Simulation summary

compound & symmetry & theory & remark & formation energy [eV per atom] \\
\hline
K$_2$SbNbO$_6$ & Fm$\bar{3}$m & RPBE & - & -1.87 \\
GaAlO$_3$ & R32 & LDA & doubtful: it includes the strain energy of another functional's geometry & -2.83 \\